Formula; Functional; Shortest bond from adsorbate Si to surface Mo [Å]; Shortest bond from adsorbate Br to surface Mo [Å]; C-H bond length within the adsorbate [Å]; C-Si bond length within the adsorbate [Å]; Si-Br bond length within the adsorbate [Å]
SiBr2CH3(ads) on Mo3Si(110) with Si termination; rev-vdW-DF2; 2.46; 2.88; 1.10; 1.88; 2.45